## HfV3C4 [No. 166], neutral Hf-on-vanadium antisite defect (site 2 of 2), calculated in a cell of 32 atoms
r²SCAN+SOC results
density of states within about 0.4 eV of the Fermi level: 0.423 states/eV per atom

## Co2AuSe4 [No. 141], neutral Au vacancy, calculated in a cell of 28 atoms
MS1 results
density of states within about 0.4 eV of the Fermi level: 0.405 states/eV per atom

## PtNi6Zn2 [No. 12], (100)-oriented surface, film thickness 15.1 Å
DFT-HSE06 results
magnetic moment: 0.56 μB/atom

## Ti3Ta4NbC4 [No. 156], neutral Ta self-interstitial, calculated in a cell of 48 atoms
DFT-PBEsol results
density of states within about 0.4 eV of the Fermi level: 0.592 states/eV per atom

## Zn3SSeTe [No. 44], (100)-oriented surface, film thickness 8.1 Å
rVV10 results
electron affinity: 3.97 eV

## TiNbCo4Al2 [P-4m2]
DFT-PBEsol results
density of states within about 0.4 eV of the Fermi level: 0.834 states/eV per atom

## Mg2Cd2S3Se [No. 8], (010)-oriented surface, film thickness 4.1 Å
sX-LDA results
ionization potential: 6.96 eV

## Sc2ZrGa2 [No. 127], substitutional Sn on the Ga site, 1/12 substitution
DFT-HSE06 results
density of states within about 0.4 eV of the Fermi level: 0.861 states/eV per atom

## Ca3LaSn12 [No. 123]
r²SCAN+rVV10 results
density of states within about 0.4 eV of the Fermi level: 0.425 states/eV per atom

## ScHf2Zn9 [C2/m], (100) surface, 4.2 Å film
DFT (LDA) results
density of states within about 0.2 eV of the Fermi level: 0.979 states/eV per atom

## ZrTi2Ni4Ge4 [Imm2]
MACE-MPA-0 (machine-learned potential) results
shear modulus (Hill average): 76.02 GPa
Young's modulus (Hill average): 195.8 GPa
highest zone-centre vibration of the computed cell: 291.5 cm⁻¹
energy of mixing from Zr3Ni4Ge4 and Ti3Ni4Ge4 in the Immm structure: 11.42 meV/atom
Poisson's ratio (Hill average): 0.288
longitudinal speed of sound in a polycrystal: 5.857 km/s

## V2Co5Ni [No. 139]
DFT-r2SCAN results
remark: doubtful
density of states within about 0.4 eV of the Fermi level: 0.618 states/eV per atom
spin polarisation near the Fermi level: -77.43 %
largest spin moment on one atom: 1.116 μB
energy of mixing from VCo3 and VNi3 in the Pm-3m structure: -53.06 meV/atom